CH4 on (2×1) Si0.5Ge0.5(100) with the dimer dangling bonds saturated by chlorine, one Cl per dimer atom, coverage 0.82 per nm², intact
functional: r2SCAN+rVV10
remark: one random arrangement of the alloy
net Bader charge on the adsorbate: 0.00 e
vacuum level shift on adsorption: -0.01 eV

the gas-phase dissociation SiH2(SiMe3) → SiH2 + SiMe3
functional: r2SCAN-D4//ωB97X-D3(BJ)
remark: not checked against measurements
bond dissociation energy at 0 K: 2.76 eV

(0001)-oriented α-Al2O3 with its surface hydroxylated to 15.3 bridging OH per nm², F atom (in F4P; bonded to P; F-P 1.55 Å; one of 2 alike) of reacted PF5 (split into F4HOP (with OH from the slab, with no bond to the surface) and F (on Al)), coverage 0.73 per nm²
functional: HSE06 ΔSCF on r2SCAN+rVV10 geometries
remark: its lab check passed, but had no case like this; other products may be lower
core-level F 1s binding energy (from the vacuum level of the adsorbate-free surface, calibrated to one measured line): 692.67 eV

the aqueous equilibrium [TaO(OH)3(H2O)2] + C2H5NO2 ⇌ [TaO(C2H4NO2)(OH)2(H2O)] + 2 H2O, ligand, in any protonation state: glycinate
functional: ωB97M-V/SMD//B3LYP-D4 with 12 explicit outer waters
remark: not checked against measurements, and ωB97M-V/SMD's mean absolute error on binding constants is 1.8 log units
log10 of the equilibrium constant at 25 °C: 3.0
standard Gibbs energy of reaction at 25 °C: -17.3 kJ/mol

amorphous In-Ga-Zn oxide (In:Ga:Zn = 2:1:2), O atom (bonded to 2 In, 1 Ga and 1 Zn; 2.35 Å from the defect) at interstitial H (charge -1; as a hydroxyl; nearest metals Zn at 2.5 Å, In at 2.7 Å, Ga at 2.7 Å, Ga at 2.9 Å and Ga at 3.0 Å)
functional: DFT (r2SCAN)
remark: such values missed their lab check; a learned potential made the glass; it may ionize in a larger cell; metals trap two of the electrons, and in HSE06 such forms are almost never as stable as charge +1; includes a lasting rearrangement of the glass; the sign means little, as η is near 1
quadrupole coupling C_Q of ¹⁷O: 2.17 MHz
field-gradient asymmetry η: 0.92

HfO2 + 3.12 at.% Ca (cation basis), orthorhombic Pbca, antipolar, with 1.56% of O sites empty to balance the dopant charge, clamped to the polar phase's (001) plane at -1% biaxial strain, in its own lowest orientation, one quasi-random Hf31CaO63 cell
functional: DFT-PBEsol
remark: not checked against measurements
energy relative to the polar Pca21 film: -19.7 meV per formula unit

gallium phosphide GaP [F-43m], four-layer ABAB-stacked (hexagonal) inclusion on (111), both faces together
functional: PBEsol on r2SCAN geometries
remark: not checked against measurements
fault energy: 81.9 mJ/m²

bare Ir(111) slab, Cl atom (bonded to 3 Ir of the surface) of reacted MoOCl4 (split into Cl3MoO (on Ir) and Cl (on Ir)), coverage 0.98 per nm²
functional: r2SCAN on r2SCAN+rVV10 geometries
remark: other products may be lower
Bader charge of Cl (ground state): -0.34 e
Bader charge of Cl (with the core hole, counting its charge): 0.02 e
adsorbate's gain of Bader electrons with the core hole (which overstates the charge transfer): 0.69

gas-phase reaction In(nPr)3 → InH(nPr)2 + propene
functional: r2SCAN-D4//PBE0-D3(BJ)
remark: not checked against measurements
reaction enthalpy at 298 K: 92.7 kJ/mol

tetragonal (P42/nmc) ZrO2 with Sc on 6.25% of the cation sites and Ta on 6.25% of the cation sites, stress-free, one quasi-random Zr28Sc2Ta2O64 cell
functional: hybrid DFT (HSE06)
remark: not checked against measurements
calculated band gap (counting any defect levels): 5.58 eV

monoclinic HfO2, Re on the Hf site, net spin 0 μB at charge -3 and 1 μB at charge -4, in a metastable form at charge -3
functional: DD-r2SCAN + one-dimensional multiphonon theory with HSE06 coupling
remark: one charge is never the lowest (negative U); a lower electronic state was found; the repulsion is overstated; such values missed their lab check badly, and real capture can be far faster
direct multiphonon capture cross-section at 300 K (electron capture at charge -3): 2e-22 cm²

GaCl3 adsorbed on bare NiSi(010), in the setting Pnma, whose b is the shortest axis, coverage 0.89 per nm², intact
functional: rev-vdW-DF2
remark: not checked against measurements; may include a relaxation of the slab itself; partly dissociated, with a bond stretched by over 18%; the thin slab distorts; counts from the monomer, though the vapour can be largely dimers; the surface is metastable, as it has a lower form; at best metastable, as a reacted form is lower in r2SCAN+rVV10
adsorption energy (negative if bound): -2.53 eV

nonpolar orthorhombic Pbcn HfO2 co-doped with 6.25 cat.% Gd and 3.12 cat.% Ti and charge-compensated by vacancies on 1.56% of the oxygen sites, stress-free, one quasi-random Hf29Gd2TiO63 cell
functional: r2SCAN+rVV10
remark: not checked against measurements
shortest edge of the pseudocubic cell: 4.966 Å
middle edge of the pseudocubic cell: 5.193 Å
longest edge of the pseudocubic cell: 5.645 Å

Al(N(CH3)2)2Cl adsorbed on Al/Ni-terminated NiAl(110)
functional: rev-vdW-DF2
zero-point energy change on adsorption: 0.05 eV
net Bader charge on the adsorbate: -0.33 e
work function change on adsorption (one adsorbate per 0.94 nm²): -0.57 eV
highest harmonic wavenumber of the adsorbate: 3005 cm-1

free pair of neutral zirconium and cadmium atoms, lowest electronic state found, spin-unrestricted
functional: scalar-relativistic r2SCAN
expectation value of S² (0.3 Å apart): 0.00
expectation value of S² (0.35 Å apart): 6.01
expectation value of S² (0.4 Å apart): 0.00
expectation value of S² (0.45 Å apart): 2.08
expectation value of S² (0.5 Å apart): 12
expectation value of S² (0.6 Å apart): 6.02

amorphous In-Ga-Zn oxide (In:Ga:Zn = 3:1:1), In atom (bonded to 6 O at 2.07 to 2.29 Å), defect-free, quenched sample 1
functional: DFT (r2SCAN)
remark: such values missed their lab check, which had only other elements; a learned potential made the glass
quadrupole coupling C_Q of ¹¹⁵In: 140 MHz
field-gradient asymmetry η: 0.89

amorphous Ga-Zn oxide (Ga:Zn = 5:1), O atom (bonded to 3 Ga; 3.39 Å from the defect) at an O vacancy holding one H (charge -1; as H on metal; the missing O was bonded to 2 Ga and 1 Zn; nearest metals Ga at 1.2 Å, Ga at 1.8 Å, Zn at 2.5 Å, Ga at 3.3 Å and Ga at 3.3 Å)
functional: DFT (r2SCAN)
remark: not checked against measurements; a learned potential made the glass; metals trap two of the electrons, and in HSE06 such forms are almost never as stable as charge +1; without the cell's charged background, about 0.2 eV higher per unit of positive charge; with the core hole its sign may differ
initial-state O 1s binding-energy shift (relative to its element's mean in the defect-free film): 0.29 eV
initial-state O 1s binding-energy shift (relative to the same atom without the defect): -0.04 eV

LiNbO3-type LiTaO3, Si on the Li site, in the growth that favours it most, with chemical potentials relative to the elements of -0.89 eV for Si and -1.79 eV for Li
functional: r2SCAN with HSE06 band edges
remark: not checked against measurements
formation energy with Fermi level at valence band top (charge +3): -10.85 eV
formation energy with Fermi level in mid gap: -2.70 eV

EuGe2-type CaSi2, r2SCAN structure
functional: LAK
product ρλ of resistivity and mean free path (constant mean free path, along a): 39.1 ×10⁻¹⁶ Ω m²
product ρλ of resistivity and mean free path (constant mean free path, along c): 69.6 ×10⁻¹⁶ Ω m²
product ρλ of resistivity and mean free path (constant mean free path, from the conductivity's mean over directions): 45.8 ×10⁻¹⁶ Ω m²

CHBr2 → CBr2 + H (gas phase)
functional: r2SCAN-D4//ωB97X-D3(BJ)
remark: not checked against measurements
bond dissociation energy at 0 K: 3.79 eV

O(2×2)/Ru(0001) surface with hcp-site O at 1/4 ML coverage, surface Ru atom (bonded to H and 9 Ru; 1.2 Å below the adsorbate-free surface's top heavy atom) beside intact adsorbed SiMe4, coverage 0.99 per nm²
functional: RPBE ΔSCF on r2SCAN+rVV10 geometries
remark: its lab check passed, but had no case like this
core-level Ru 3d5/2 binding energy (from the Fermi level, calibrated to one measured line): 279.61 eV
core-level Ru 3d5/2 binding-energy shift (relative to the substrate's own line): -0.39 eV

elementary step Al(N(CH3)2)F* → N(CH3)2* + AlF* over IrAl(110) (Al/Ir-terminated)
functional: RPBE//rev-vdW-DF2
activation barrier from the adsorbed reactant: 0.92 eV

calcium- and tantalum-codoped wurtzite GaN, with 25% and 12.5% of cation sites occupied, respectively, stress-free, one quasi-random Ga30Ca12Ta6N48 cell, single domain
functional: DFT-PBEsol
remark: not checked against measurements; functionals disagree widely
piezoelectric constant e33: 0.43 C/m²

Ru2Si [Pnma], Cl on Ru's site, the 4c Ru site whose nearest neighbor is Si at 2.45 Å
functional: DFT-PBEsol
remark: not checked against measurements
formation energy relative to that of Cl's most stable site (extreme Ru-rich limit, where a native defect costs no energy): 0.87 eV
formation energy relative to that of Cl's most stable site (extreme Si-rich limit, where a native defect costs no energy): 0.00 eV
formation energy relative to that of Cl's most stable site (chemical potentials midway between their two extremes): 0.00 eV

reaction Mo((CH3)3CN)2(HN(CH3)2)(N(CH3)2)(NH)* → Mo((CH3)3CN)2(N(CH3)2)(NH)* + HN(CH3)2* on Mo/N-terminated β-Mo2N(001)
functional: RPBE//rev-vdW-DF2
remark: this method puts whole depositions too far uphill; the program warned about an electronic state
reaction energy (each species adsorbed separately): -1.96 eV

layered Ruddlesden-Popper perovskite Ba2TiO4, (001) film at +2% biaxial strain, space group Cmcm
functional: r2SCAN+rVV10
remark: not checked against measurements
mean bond length of Ba: 2.806 Å
shortest bond of Ba: 2.700 Å
effective coordination number of Ba: 8.7
largest displacement of Ba from its ideal site: 0.04 Å
mean bond length of Ti: 1.961 Å
shortest bond of Ti: 1.890 Å

WS2/MoS2/MoS2 heterotrilayer (top to bottom) with stacking order AbA CaC AbA, sites lettered from the bottom, anions in capitals, strained to a common lattice
functional: DFT (LDA)
remark: not checked against measurements
lattice constant: 3.124 Å
electrostatic potential step (vacuum above minus below): 45.1 mV
out-of-plane 2D polarization (positive upward): 0.399 pC/m

sublimation 1/2 Ga2(C4H11N2)2(Me)4(s) → GaC6H17N2(g) (C4H11N2 has SMILES CC(C)(C)N[NH-]), molecular crystal, space group Pca21, 4 formula units per primitive cell, an ordered model of a disordered crystal
functional: PBE0-D4//rev-vdW-DF2
remark: the same calculation in rev-vdW-DF2 missed its lab check on differences between like compounds
static sublimation energy (no vibrations): 143.9 kJ/mol
sublimation enthalpy at 298 K (estimated as the static energy minus 2RT): 138.9 kJ/mol

nitrogen incorporated in place of oxygen in an amorphous In-Ga-O network (In-to-Ga ratio of 3 to 1), charge 0, with N bonded to In at 2.17 Å, In at 2.23 Å, In at 2.35 Å
functional: DFT (r2SCAN)
remark: a learned potential made the glass
Bader charge of that N: -1.16 e

Gd-doped wurtzite GaN with Gd on 8.33% of cation sites, (0001) film at +3% biaxial strain, one quasi-random Ga44Gd4N48 cell
functional: DFT (r2SCAN)
remark: the same calculation in HSE06 missed its lab check; 4f levels left out
calculated band gap (counting any defect levels): 1.88 eV

slab model of the tetragonal ZrO2 (112) surface (P42/nmc, free-standing, 8 cation layers), indexed on a 3.6 × 3.6 × 5.2 Å cell, at -3% biaxial strain, bare
functional: HSE06 on r2SCAN+rVV10 geometries
remark: not checked against measurements
energy of the equally strained crystal that it was cut from relative to the bulk monoclinic (P21/c) phase without strain: 149.9 meV per cation

W [Im-3m], N migration by the interstitial mechanism, path: the lowest for long-range travel
functional: DFT (r2SCAN)
migration barrier: 0.84 eV